| crystal | case | functional | ¹⁷O isotropic hyperfine coupling constant [MHz] | electron–nuclear dipolar coupling constant T for ¹⁷O (A∥ = A_iso + 2T) [MHz] | electric quadrupole interaction constant eQV_zz/h of O-17 [MHz] | Voronoi spin population of the atom [electrons] |
|---|---|---|---|---|---|---|
| baddeleyite-type HfO2 | W–O defect pair (W_Hf–O_i), charge -1, spin 1/2, about C1 symmetry, nucleus: O with 1 W at 1.96 Å and 3 Hf at 2.18 to 2.83 Å, 1.96 Å from the atom with the most spin | DD-PBE0 on HSE06 geometries | -1.12 | -6.15 | -3.64 | 0.032 |